Simulation summary

1. hexagonal PuIr3B2 in P6/mmm: MACE-MPA-0 (machine-learned potential) GH 138.0 GPa, Young's modulus E in the Hill approximation 355.0 GPa, second-order elastic constant C11 435.0 GPa, second-order elastic constant C12 157.0 GPa, second-order elastic constant C13 211.8 GPa, second-order elastic constant C33 473.1 GPa
2. gamma-InSe in R3m, +2% uniaxial strain along [1-100]: DFT (LDA) (remark: doubtful: the gap is so narrow that the bands may be crossed or inverted) computed minimum direct band gap 0.092 eV [lab value: unstrained InSe (rhombohedral, R3m): smallest direct gap 1.35 eV]
3. monoclinic Sr2Au2InGa5 in C2: BLYP computed band gap 0.00 eV
4. tetragonal TaMnAl2 in P4/mmm, on the lattice of VMnAl2: DFT-PBEsol second-order elastic constant C13 187.7 GPa, second-order elastic constant C33 176.9 GPa, second-order elastic constant C44 159.6 GPa, maximum local spin moment 2.020 μ_B, ν_VRH 0.324, longitudinal sound velocity vl (polycrystalline) 5.803 km s⁻¹
5. monoclinic Pb2HgSe2Cl2 in C2/m, on the lattice of Pb2HgS2Cl2: DFT (r2SCAN) electron effective mass 0.53 m_e
6. trigonal Bi2CN2O2 in P-3m1: RPA@r²SCAN formation energy per atom -0.44 eV atom⁻¹
7. monoclinic CuAlSSe in C2: SevenNet-l3i5+D3(BJ) (machine-learned potential) volume 19.6 Å3/atom
8. B2SbAs in P-4m2: DFT (r2SCAN) volume 15.9 Å3/atom